Q: What does HSE06@PBE give for a 2D sheet of molybdenum(IV) selenide (remark: doubtful: the step to a band edge, which was taken from another method's bands, may not hold here)?
A: The electron affinity is 3.35 eV.

Task: estimate the r2SCAN meta-GGA result for a sheet of WSTe (two layers, turned 180°, S over W) (remark: doubtful).
Answer: electron affinity 3.06 eV

Q: What does PBE+D3(BJ) give for a 2D sheet of PtSSe (bilayer, one layer rotated by 180°, Se directly above Se) (remark: doubtful)?
A: The electron affinity is 5.15 eV.

Task: estimate the DFT (PBE) result for a 2D sheet of In2TeSe (bilayer, 180° twist, Se on top of Te) (remark: doubtful).
Answer: electron affinity 4.15 eV